Simulation summary

Within PBEsol, ZnGa2Se4 (Fd-3m, cubic) (uniaxial [110] strain of -1.5%) is found to have an elastic strain energy of 1.212 meV atom⁻¹ and an axial stress under uniaxial loading (tensile positive) of -1.153 GPa.
Within MACE-MPA-0 (machine-learned potential), Y6AsP4Bi (C2/m) (+0.8% uniaxial strain along [001]) is found to have an elastic strain energy of 0.553 meV atom⁻¹ and an axial stress under uniaxial loading (tensile positive) of 0.905 GPa.
In2Ga5P6Sb (R3m, rhombohedral) (+1.5% isotropic strain within the (0001) plane) was studied in PBEsol, where its elastic strain energy equals 4.430 meV atom⁻¹ and its average in-plane normal stress (+ tensile, − compressive) equals 2.150 GPa.
Fe2Ru9Cu (P4/mmm, tetragonal) (+0.75% isotropic strain within the (001) plane) was studied in MACE-MPA-0 (machine-learned potential), where its elastic strain energy equals 1.662 meV atom⁻¹ and its average in-plane normal stress (+ tensile, − compressive) equals 2.622 GPa.
Within PBEsol, CuHg2AlSe4 (Cm) (-1% uniaxial strain along [001]) is found to have an elastic strain energy of 0.395 meV atom⁻¹ and an axial stress under uniaxial loading (tensile positive) of -0.476 GPa.
Fe3Al (Fm-3m, cubic) (+2% isotropic strain within the (111) plane) was studied in SCAN+rVV10 (remark: doubtful), where its elastic strain energy equals 7.878 meV atom⁻¹ and its average in-plane normal stress (+ tensile, − compressive) equals 5.613 GPa.
Within rigid-ion Morse (force field), BaZnO2 (P3121, trigonal) (uniaxial [0001] strain of -1%) is found to have an elastic strain energy of 0.304 meV atom⁻¹ and an axial stress under uniaxial loading (tensile positive) of -0.585 GPa.
Within r2SCAN+D3(BJ), BiSb3S2Se2Te2 (Pm, monoclinic) (uniaxially strained by -3.6% along [100], zero transverse strain) is found to have an elastic strain energy of 9.624 meV atom⁻¹ and an axial stress under uniaxial loading (tensile positive) of -2.997 GPa.
TiNbN2 (P4/mmm, tetragonal) (-1.6% isotropic strain within the (001) plane) was studied in PBEsol (remark: doubtful), where its elastic strain energy equals 12.27 meV atom⁻¹.
Within MACE-MPA-0 (machine-learned potential), Ni8As2P (C2/m, monoclinic) (-0.8% isotropic strain within the (001) plane) is found to have an elastic strain energy of 1.056 meV atom⁻¹ and an average in-plane normal stress (+ tensile, − compressive) of -1.832 GPa.
Pb2CdSnTe4 (Cccm, orthorhombic) (uniaxially strained by +1.6% along [100], zero transverse strain) was studied in PET-OMat-S (machine-learned potential), where its elastic strain energy equals 1.619 meV atom⁻¹ and its axial stress under uniaxial loading (tensile positive) equals 0.957 GPa.
Within PET-OMat-S (machine-learned potential), Co4CuSe8 (F-43m) (+1.2% uniaxial strain along [001]) is found to have an elastic strain energy of 0.414 meV atom⁻¹ and an axial stress under uniaxial loading (tensile positive) of 0.566 GPa.